DFT results

Compound	System	Functional	Remark	Change in the electrostatic potential step (top vacuum minus bottom vacuum) [mV]	2D ferroelectric polarization (half the magnitude of the out-of-plane dipole change per area on switching) [pC/m]
two MoSSe layers sliding from AbA BcB to AbA CaC stacking, the top one S-Mo-Se and the bottom one Se-Mo-S from below	under a normal load of 1 GPa, stacking sequence read from the bottom, uppercase = anion	HSE06-D3(BJ) on r2SCAN+rVV10 geometries	not checked against measurements	152.6	0.675
SnS2-supported SnSSe layer (S-Sn-Se bottom to top) under the AbC AcB → AbC BaC sliding transition	stacking written from the bottom layer up, anion sites capitalized, lattice mismatch fully accommodated by strain	HSE06-D3(BJ) on r2SCAN+rVV10 geometries	not checked against measurements	-17.4	0.077